First-principles data

r2SCAN+rVV10 gives CaCuIn₃ [Pmma, no. 51] a net spin moment of 0.0 Bohr magnetons per atom.

DFT-r2SCAN predicts that a ZrTa₃N₆(012) slab [Pmc2₁, no. 26] has a surface formation energy of 2.0 J/m2.

DFT-r2SCAN predicts that Hf₃N [R3̄c, no. 167] has a shear modulus of elasticity of 88 GPa and a Young's modulus E of 222 GPa.

DFT-r2SCAN predicts that a Ta₅W₃(113) slab [P4/mmm, no. 123] has a work function φ of 4.0 eV.